* clean Rh(111), surface Rh atom (bonded to 9 Rh, and to O of the adsorbate; 0.1 Å above the adsorbate-free surface's top heavy atom) beside intact adsorbed SO2, 1.01 nm⁻² coverage: RPBE ΔSCF on r2SCAN+rVV10 geometries Fermi-referenced Rh 3d5/2 XPS binding energy calibrated to a single measured peak 307.05 eV, Rh 3d5/2 chemical shift referenced to the substrate's own Rh 3d5/2 line -0.17 eV
* gas-phase dissociative electron attachment e⁻ + GeMe3(OMe) → GeMe2(OMe)⁻ + CH3: r2SCAN-D4//ωB97X-D3(BJ) (remark: not checked against measurements) thermochemical threshold at 0 K 1.67 eV
* VO(NH₂) → VO + NH₂ (gas phase): r2SCAN-D4//ωB97X-D3(BJ) (remark: not checked against measurements) bond dissociation energy at 0 K 3.17 eV
* clean Co(0001), ordered monolayer of the thiol C2H6S (R-SH → RS* + ½ H2, R = ethyl): optB88-vdW on rev-vdW-DF2 geometries (remark: not checked against measurements; a small difference, which magnifies errors) ΔE per added molecule (3.81 → 4.76 molecules/nm², ΔE < 0 favorable) -1.8 eV, ΔE per added molecule (4.76 → 5.44 molecules/nm², ΔE < 0 favorable) -1.5 eV
* MnP-type NiSi in Pnma, N migration by the interstitial mechanism, path: the lowest for long-range travel along one line: RPBE (remark: not checked against measurements) Em 0.69 eV
* H penetration TS at Al₃Ti(110) (Al-terminated), between the most stable adsorbed and absorbed (≤ 2.15 Å deep) states of H, at 1.4 atoms/nm²: rev-vdW-DF2 frozen-host vibration frequency of the hydrogen atom for the softer of its two modes transverse to the path 1234 1/cm, H vibrational frequency (higher of two transverse modes, frozen lattice) 1363 1/cm
* zincblende GeSi, complex formed by a C-for-Si substitution and a Si monovacancy, atomically ordered alloy, net magnetization 1 μB/cell (q = -1), 0 μB/cell (q = -2): HSE06 hybrid DFT (remark: the spin is unsure; the same atoms are lower as another defect; a lower electronic state was found; such barriers missed their lab check, and real ones can be far lower) classical barrier to electron trapping by the defect in charge state -1, from configuration-coordinate curves 0.09 eV, ΔEb for e⁻ capture (Marcus), initial charge state -1 0.11 eV, hole capture barrier from Marcus theory (initial charge state -2) 0.67 eV
* lone iridium adatom at a B step on Ir(111) whose edge has aluminum in every second site: transition-state theory on r2SCAN+rVV10 (remark: this method missed its lab check on barriers; the adatom is metastable, as it's lower once it enters or rearranges the surface; the program warned about an electronic state; the added element's arrangement is assumed) interlayer mass-transport rate per path, hopping mechanism, downward, at 25 °C 0.039 s⁻¹, interlayer mass-transport rate per path, hopping mechanism, downward, at 100 °C 23 s⁻¹, interlayer mass-transport rate per path, hopping mechanism, downward, at 250 °C 32000 s⁻¹, interlayer mass-transport rate per path, hopping mechanism, downward, at 400 °C 1.8e+06 s⁻¹
* M-phase (P21/c) ZrO₂ (111) film with 5 layers of metal ions and vacuum on both sides, 4 added O (peroxo) per side per 49 Å² cell: r2SCAN+rVV10 (remark: not checked against measurements) mean bond distance from surface O to its 3 nearest-neighbor cations 2.06 Å, avg. Bader charge of surface O (CN = 3) -1.28 e, mean bond distance from surface O to its 4 nearest-neighbor cations 2.24 Å, avg. Bader charge of surface O (CN = 4) -1.36 e, mean bond length of peroxide O bound to 1 cation (at the surface) 2.05 Å, mean Bader charge of peroxide O bound to 1 cation (at the surface) -0.56 e
* SiH₂Br₂* dissociation to SiH₂Br* + Br* over the hexagonal MoSi₂(101̄1) surface with Si termination: harmonic transition-state theory on RPBE//rev-vdW-DF2 (remark: the saddle is mainly another motion than the bond's breaking; further bonds break past the saddle) log10 of the reactive sticking probability at 300 °C -9.0
* ionizing collision of an electron with a free NbO molecule yielding Nb + O⁺ + 2e: PBE0-D3(BJ)//ωB97X-D3(BJ) (remark: not checked against measurements) thermochemical threshold at 0 K 21.16 eV
* pair of neighboring O vacancies in the same atomic plane of a freestanding SnO monolayer: r2SCAN+rVV10 (remark: such values missed their lab check) trap level Et − Ev (+1/0) 1.19 eV, trap depth Ec − Et (+1/0) 2.23 eV, (+1/0) charge transition level relative to the vacuum level -4.66 eV, trap level Et − Ev (0/-1) 2.55 eV, trap depth Ec − Et (0/-1) 0.87 eV, (0/-1) charge transition level relative to the vacuum level -3.31 eV
* gaseous WCl5(OEt), name: pentachloro(ethoxo)tungsten: ωB97M-V without VV10//ωB97X-D3(BJ) total dipole moment 4.48 D
* amorphous oxide with a metal composition of In:Ga:Zn = 1:1:2, Ga atom (bonded to 4 O; 2.87 Å from the defect) at interstitial H (charge -1; as H on metal; nearest metals Zn at 1.7 Å, In at 1.9 Å, Zn at 2.7 Å, Ga at 2.9 Å and Zn at 3.4 Å): r2SCAN meta-GGA (remark: such values missed their lab check; a learned potential made the glass; usually not the lowest form at this charge; includes a lasting rearrangement of the glass) quadrupole interaction constant C_Q of the ⁷¹Ga nucleus 14.4 MHz, asymmetry parameter of the nuclear quadrupole interaction 0.43
* HfO₂ (polar orthorhombic, No. 29) doped with Y and Nb on 3.12% and 3.12% of the cation sites respectively, fully relaxed (zero stress), one Hf₃₀YNbO₆₄ SQS realization, single ferroelectric domain, Voigt axes 1 ∥ long lattice vector and 3 ∥ P counted from fluorite: r2SCAN+rVV10 (remark: not checked against measurements) elastic stiffness coefficient c11 (Voigt notation) 399 GPa, elastic stiffness coefficient c22 (Voigt notation) 412 GPa, elastic stiffness coefficient c33 (Voigt notation) 399 GPa, elastic stiffness coefficient c23 (Voigt notation) 133 GPa, elastic stiffness coefficient c13 (Voigt notation) 116 GPa, elastic stiffness coefficient c12 (Voigt notation) 154 GPa
* NTa in No. 187, suspended (0001)-oriented film, 0.43 nm in thickness,, 3-layer slab, Ta-terminated on both sides: RPBE on rescaled r2SCAN geometries (remark: functionals differ widely on its moments) DOS at EF 1.12 states/(eV atom)
* diamond (C), substitutional Cd dopant, lowest-energy structure taken separately for each charge: HSE06 hybrid DFT charge-state -1 relaxation volume, Fermi level pinned to the valence band edge 15.3 Å³, trace of the relaxation volume tensor for q = -1, EF at the CBM 14.5 Å³, biaxial strain coefficient of the formation energy ((001) plane, tensile strain positive) in charge state -1, Fermi energy at the valence-band maximum -792 meV/%, lowest slope of formation energy vs. tensile strain among defect orientations, uniaxial stress along [110], charge -1, Fermi level at the valence band maximum -436 meV/%, max ∂E_form/∂ε for [110] uniaxial stress, tension positive, maximum taken over orientations, charge state q = -1, εF = VBM -349 meV/%
* cubic GaP, Ga monovacancy, charge -1, spin 1, about C3v symmetry, nucleus: Ga with 4 P at 2.36 to 2.39 Å, 2.36 Å from the atom with the most spin, mean of 6 alike: HSE06 hybrid DFT (remark: the isotropic part lacks core polarization) ⁶⁹Ga A-tensor eigenvalue of least magnitude -4.98 MHz, gallium-69 hyperfine parameter along the principal axis of second-strongest coupling -13.0 MHz, largest-magnitude principal value of the ⁶⁹Ga hyperfine tensor -14.5 MHz
* GaInO₄Zn in No. 160, K-for-In substitution: DD-RSH-CAM (remark: a further charge may be stable) max. stable charge state q 0.00 e, lowest stable charge state -2 e
* β-Ga2O3 in C2/m, As on O's site, on the O site with 4 Ga neighbours at a mean 2.01 Å, net spin 0 μB at charge +3 and 1 μB at charge +2, in a metastable form at charge +2: r2SCAN meta-GGA (remark: it has rearranged away from the named sites; one charge is never the lowest (negative U); the host also self-traps holes; such barriers missed their lab check, and real ones can be far lower) classical thermal barrier for hole capture from the 1D configuration-coordinate model, starting charge state +2 0.12 eV
* Al₂O₃ on InGaZnO₄ (both amorphous), Al atom (bonded to 4 O at 1.72 to 1.78 Å; 3.4 Å from the defect's centre; 0.9 Å into the amorphous InGaZnO4 from the interface) at an O vacancy with added 2 F (charge 0; 0.5 Å into the amorphous Al2O3 from the interface) in a stack: r2SCAN ΔSCF on HSE06 geometries (remark: atoms' shifts narrowly missed their lab check; one small model of the interface; includes a wider rearrangement of the stack; atoms move off their sites; the frozen core made Al's shifts 12% off in test molecules; the band offset between the layers probably has the wrong sign) EB − ⟨EB⟩ for Al 2p (average taken inside the amorphous Al₂O₃ without the defect) -0.45 eV
* the gas-phase reaction Sc(NH2)3 → Sc(NH2)2 + NH2: CCSD(T)//PBE0-D3(BJ) (remark: not checked against measurements) bond dissociation enthalpy at 298 K 432.7 kJ/mol
* amorphous oxide with a metal composition of In:Ga:Zn = 3:1:2, Zn atom (bonded to 4 O; 3.75 Å from the defect) at an O vacancy (charge 0; the missing O was bonded to 3 In; nearest metals In at 1.3 Å, In at 1.9 Å, In at 2.6 Å, In at 3.6 Å and Zn at 3.8 Å): r2SCAN meta-GGA (remark: such values missed their lab check; a learned potential made the glass) C_Q(⁶⁷Zn) -27.5 MHz, asymmetry parameter of the nuclear quadrupole interaction 0.40
* pristine NiAl(110), reaction Hf(NMe2)4 → Hf(NMe2)3* + NMe2* (Hf(NMe2)4 = tetrakis(dimethylamido)hafnium), surface cell area 0.92 nm², p = 10 Pa: transition-state theory on rev-vdW-DF2//r2SCAN+rVV10 (remark: this method missed its lab check on sticking probabilities; crowded by its periodic images; the product can fall back, so it assumes a further step that takes 1 s; the saddle may be that of another motion) log10 of the site-normalised net rate (s⁻¹) at 150 °C, parallel reactions not considered -8.3, log10 of the site-normalised net rate (s⁻¹) at 250 °C, parallel reactions not considered -7.2, log10 of the site-normalised net rate (s⁻¹) at 350 °C, parallel reactions not considered -9.0, log10 of the site-normalised net rate (s⁻¹) at 450 °C, parallel reactions not considered -10.4